Computed values

[GAM] Bi1 Fe1 O3 [R3c, #161] (remark: not the ground state): largest spin moment on one atom = 3.967 μB; vs observed: ordered moment = 3.75 μB (R3c, for Fe)
[HISS] Cu1 O2 Sr1 [Cmcm, #63], +2% [010] uniaxial strain, lateral dimensions fixed: largest spin moment on one atom = 0.769 μB, energy relative to the unstrained cell = 2.857 meV/atom, uniaxial stress, positive in tension = 3.255 GPa